DFT results

## dimerized Si(100)-(2×1) slab bearing one OH per dimer along one side of the row and one H per dimer along the other, HfCl4 adsorbed, 1.18 nm² cell, gas at 10 Pa
transition-state theory on ωB97M-V//r²SCAN+rVV10 results
remark: not checked against measurements
log10 θeq of the intact molecule at 250 °C, neglecting reactions: -0.7

## 180° domain wall of (010) orientation in HfO2 in its polar orthorhombic Pca2_1 structure, with the tetragonal pattern reversed and the polar layers shifted by half a cell, at +1% biaxial strain across the polar axis
DFT (r2SCAN) results
remark: not checked against measurements; the cell's two walls differ; the path didn't fully converge; the true top may be higher
barrier for rigid one-step wall motion, O staying in its cation tetrahedron: 223.2 mJ/m²

## am-In2O3, In atom (neighbours O at 2.07, 2.10, 2.18, 2.20, 2.35 and 2.49 Å; nearest metal In at 2.94 Å; 3.03 Å from the defect) at interstitial H (charge +1; as a hydroxyl; nearest metals In at 2.6 Å, In at 2.6 Å, In at 2.9 Å, In at 3.0 Å and In at 3.2 Å)
HSE06 ΔSCF on r²SCAN geometries results
remark: not checked against measurements; a learned potential made the glass; without the cell's charged background, about 0.2 eV higher per unit of positive charge
In 3d XPS binding energy shift vs. the mean over In atoms in the defect-free film: 0.36 eV

## graphite(0001) slab, one impact of a neutral 56 eV Ar atom, incident along the normal, on a line that passes 0.70 Å from C at the top and 0.72 Å from C at the top, slab at 0 K, depths below the host's highest atom, negative above it
r²SCAN molecular dynamics results
remark: the total energy wasn't well conserved; one trajectory, not a mean
Ek(projectile) at t = 27.4 fs: 8.62 eV
Ek(projectile) at t = 38.1 fs: 6.56 eV
Ek(projectile) at t = 149.8 fs: 4.56 eV
Ek(projectile) at t = 326.8 fs: 0.36 eV
Ek(projectile) at t = 480.6 fs: 1.45 eV
Ek(projectile) at t = 693.3 fs: 0.07 eV

## rutile SnO2, Sc_Sn center, charge -1, no free-carrier scattering, 1e20 defects/cm³, averaged over directions
HSE06 (partly with r²SCAN force constants) + T-matrix and Boltzmann transport results
remark: the same calculation in r2SCAN missed its lab check on dopants that give free carriers
phonon thermal conductivity at 300 K with the defect's mass mismatch but unchanged force constants: 42.5 W m⁻¹ K⁻¹

## amorphous In-Ga-Zn oxide (In:Ga:Zn = 1:1:2), Zn atom (bonded to 3 O; to 4 O without the defect; 2.91 Å from the defect) at an O vacancy holding two H (charge +2; as one H on metal and a hydroxyl; the missing O was bonded to 2 In and 2 Zn; nearest metals Zn at 1.8 Å, In at 2.1 Å, In at 2.4 Å, Zn at 3.0 Å and Ga at 3.4 Å)
LAK on r²SCAN geometries results
remark: such values missed their lab check; a learned potential made the glass
⁶⁷Zn NMR quadrupolar coupling parameter C_Q: 56.1 MHz

## InGaZnO4 (amorphous, low density, 5.53 g/cm³), Ga atom (bonded to 4 O; 3.97 Å from the defect) at interstitial H (charge -1; as H on metal; nearest metals Zn at 1.7 Å, Zn at 1.7 Å, Ga at 3.3 Å, Zn at 3.5 Å and In at 3.7 Å)
HSE06 on r²SCAN geometries results
remark: such values missed their lab check; a learned potential made the glass; usually not the lowest form at this charge
⁷¹Ga quadrupolar coupling constant C_Q: -15.9 MHz

## *CH2CH → *CH2 + *CH on the Si-terminated (111) facet of NiSi2
harmonic transition-state theory on RPBE//rev-vdW-DF2 results
base-10 logarithm of the forward reaction rate constant in s⁻¹ at 200 °C: -10.2
base-10 logarithm of the forward reaction rate constant in s⁻¹ at 300 °C: -6.3
base-10 logarithm of the forward reaction rate constant in s⁻¹ at 400 °C: -3.6
log10 of the reverse rate coefficient in s⁻¹ per surface site at 300 °C, for unit coverages of the reacting species: 4.6